First-principles data

2H-tungsten(IV) selenide; DFT (LDA); theoretical largest energy gap near the Fermi level 0.850 eV; theoretical HOMO-LUMO gap 0.850 eV; vs measured: band gap 1.2 eV (n-type)
Ta2W3Mo2 in R-3m, (0001) surface, 12.9 Å film; DFT (r2SCAN); electron work function 4.1 eV
AuSn2 in C2/c, (001) surface, 8.6 Å film; vdW-DF2; DOS near E_F (about ±0.2 eV) 0.507 states/eV per atom
PtIn5 in No. 140, (100) facet, 10.5 Å thick film; HISS; electron work function 4.1 eV
BaIrPtS2O4 in No. 5; SevenNet-0 (machine-learned potential) (remark: doubtful: the cell and its end members may not have kept one structure); mixing energy relative to BaIrPtO6 and BaIrPtS6 in the P312 structure 111.4 meV atom⁻¹
Y3AlSe2 in No. 71, (001) facet, 6.3 Å thick film; hybrid DFT (HSE06) (remark: doubtful: it includes the strain energy of another functional's geometry); surface energy per unit area 1.1 J m⁻²
RbLuO2 in No. 194, (11-20) facet, 5.1 Å thick film; DFT (PBEsol); surface energy per unit area 1.1 J m⁻²
M-type GdTaO4 in C2/c, Al substituting for Ta, 1 in 4; DFT (r2SCAN); theoretical largest energy gap near the Fermi level 3.938 eV; theoretical HOMO-LUMO gap 0.167 eV
ZrSe in No. 109; DFT (PBEsol) (remark: doubtful); absorption index k at 589 nm 2.476
ZrPd5Ag2 in No. 139, (100) facet, 6.0 Å thick film; hybrid DFT (HSE06); DOS near E_F (about ±0.2 eV) 0.326 states/eV per atom
Ti2Fe3Ge2 in No. 160; PBEsol+DMFT; max. long-lived d moment (PM state) 0.733 μ_B; maximum instantaneous local moment of a d shell 1.817 μ_B
RbEuS2 in No. 166, Cl on the S site, sublattice concentration 1/14; DFT (r2SCAN); DOS near E_F (about ±0.4 eV) 0.540 states/eV per atom; spin polarization P close to the Fermi level 96.25 %; total spin moment per cell 43 μ_B; max. atomic spin moment m_s 6.409 μ_B
TaNb5AsP5 in P1, Pb substituting for As, 1 in 4; hybrid DFT (HSE06); substitution energy 3.9 eV
AcLaS4, (010) film, about 8 Å thick (on the ordered crystal's own axes), with Lu for the outermost Ac; DFT (PBEsol); average nearest-neighbor distance 2.490 Å; thickness between the outermost atoms 5.146 Å; distance from a substituted site to the nearest host atom in the film 2.541 Å
TiNb3CN3 in No. 221, neutral antisite Nb on the Ti sublattice, 32-atom supercell, referenced to the pure elements; AM05 (remark: doubtful: it includes the strain energy of another functional's geometry); formation enthalpy 1.4 eV
MgZrNi2Bi2 in No. 122, (110) facet, 8.7 Å thick film; r²SCAN+rVV10; surface energy per unit area 1.4 J m⁻²
CaBi2O4 in No. 12, (110) facet, 13.3 Å thick film; hybrid DFT (HSE06); theoretical energy gap 3.2 eV
PdAu4In in No. 12, neutral Pd vacancy, supercell size: 36 atoms; DFT (r2SCAN); DOS near E_F (about ±0.4 eV) 0.301 states/eV per atom
K4H3Cl in Cmmm, neutral K vacancy (next to 1 Cl and 5 H), 48-atom cell; DFT (PBEsol); theoretical largest energy gap near the Fermi level 3.650 eV; theoretical HOMO-LUMO gap 0.000 eV
La2Cu4ZnSi3 in No. 21, As on the Si site (4-fold site), sublattice concentration 1/9; DFT (r2SCAN); substitution energy -0.5 eV
Ir2Cu3Al3 in No. 156; DFT (r2SCAN); volume per atom 14 Å3/atom
Ta2AuAl in No. 123, (110) facet, 8.1 Å thick film; r²SCAN+rVV10; DOS near E_F (about ±0.2 eV) 0.484 states/eV per atom
Co4Cu in No. 87; hybrid DFT (HSE06) (remark: doubtful: the run may have ended in a false, metastable or unconverged electronic or spin state); DOS near E_F (about ±0.2 eV) 0.341 states/eV per atom; spin polarization P close to the Fermi level -39.71 %; max. atomic spin moment m_s 2.072 μ_B
Ba4PtAg2 in P-1, neutral Ba vacancy (next to 3 Ag and 2 Pt), 35-atom cell; DFT (r2SCAN); mean outward displacement of first-shell atoms from the defect site 0.048 Å; largest displacement magnitude among host-lattice atoms 0.264 Å